DFT results

Fluorine on the nitrogen site in amorphous silicon-nitrogen-oxygen (36.4 at.% Si, 18.2 at.% N and 45.5 at.% O) was studied in HSE06 (remark: this method missed its lab check in oxides; a learned potential made the glass; HSE06 spreads holes too much in silica; only 2 of 6 sites gave a value), where its site-to-site standard deviation of the vertical transition level (+1 → +2) relative to the valence band maximum equals 0.64 eV and its site-to-site standard deviation of the vertical transition level (+1 → 0) relative to the valence band maximum equals 0.38 eV. Within r2SCAN+rVV10, a-As0.3Te0.26S0.24Se0.2 (remark: a learned potential made the glass) is found to have a harmonic c_V at 100 K of 0.217 kJ/(kg K), a harmonic c_V at 150 K of 0.257 kJ/(kg K), a harmonic c_V at 200 K of 0.278 kJ/(kg K), a harmonic c_V at 250 K of 0.290 kJ/(kg K), a harmonic c_V at 300 K of 0.297 kJ/(kg K) and a harmonic c_V at 400 K of 0.305 kJ/(kg K).